Computed values

formula  case  method  shortest Si–Ni interatomic distance involving the solute [angstrom]  shortest Si–Al interatomic distance involving the solute [angstrom]  Bader charge of the Si solute [e]  silicon solute atomic volume from Voronoi analysis [Å3]
substitutional Si on the Ni site at the Σ3 (111)[1-10] symmetric tilt grain boundary of CsCl-type NiAl  solute at its minimum-energy site, area per solute 0.57 nm²  DFT-r2SCAN  2.19  2.52  -1.30  12.7